Calculated properties

| crystal | system | method | remark | thermodynamic threshold (T = 0 K) [eV] |
|---|---|---|---|---|
| gas-phase dissociative ionization e⁻ + InMe(dmae) → In(dmae) + CH3⁺ + 2 e⁻ | dmae: 2-dimethylaminoethoxo | r2SCAN-D4//ωB97X-D3(BJ) | not checked against measurements | 10.88 |
| reaction AlH(OH)(g) + e⁻ → Al(OH)⁺(g) + H⁻(g) + e⁻ | - | CCSD(T)//ωB97X-D3(BJ) | not checked against measurements | 9.70 |
| the gas-phase dissociative electron attachment e⁻ + NbF5(C2H4) → NbF4(C2H4) + F⁻ | - | PBE0-D3(BJ)//ωB97X-D3(BJ) | not checked against measurements | 1.72 |
| gas-phase electron-impact dissociative ionization WHCl<sub>5</sub> + e⁻ → Cl⁺ + WHCl<sub>4</sub> + 2e⁻ | - | r2SCAN-D4//ωB97X-D3(BJ) | not checked against measurements | 15.46 |
| gas-phase ion-pair formation e⁻ + Ir(Me-amd)(C2H4) → Ir(Me-amd)⁻ (rearranged) + C2H4⁺ + e⁻ | Me-amd: N,N'-dimethylacetamidinato | B2GP-PLYP-D3(BJ)//ωB97X-D3(BJ) | not checked against measurements; includes a large, rough spin-orbit shift; spin-contaminated | 12.33 |
| gas-phase electron-impact dissociative ionization SnHCl<sub>2</sub> + e⁻ → Cl⁺ + SnHCl + 2e⁻ | - | CCSD(T)//ωB97X-D3(BJ) | not checked against measurements | 15.28 |
| GaF<sub>2</sub>⁻ + I dissociation channel of electron attachment to an isolated GaF<sub>2</sub>I molecule | - | PBE0-D3(BJ)//ωB97X-D3(BJ) | not checked against measurements | 0.13 |
| the gas-phase ion-pair formation e⁻ + EtCOMe → CH3CH2CO⁺ + CH3⁻ + e⁻ | parent molecule: 2-butanone | PBE0-D3(BJ)//ωB97X-D3(BJ) | not checked against measurements | 10.43 |
| the gas-phase dissociative electron attachment e⁻ + SiF3(acac) → SiF3⁻ + acac | acac: acetylacetonato | ωB97M-V//ωB97X-D3(BJ) | not checked against measurements | 2.29 |
| gas-phase dissociative ionization e⁻ + BHMe → BH + CH3⁺ + 2 e⁻ | - | r2SCAN-D4//ωB97X-D3(BJ) | not checked against measurements | 14.06 |
| the gas-phase dissociative electron attachment e⁻ + CoF(CO)3 → CoF(CO)2⁻ + CO | - | ωB97M-V//ωB97X-D3(BJ) | not checked against measurements; a ground state's spin is unsure; spin-contaminated | -0.62 |
| gas-phase dissociative electron attachment e⁻ + AlMe2(O2CH) → AlMe2 + O2CH⁻ | - | CCSD(T)//ωB97X-D3(BJ) | not checked against measurements | 2.61 |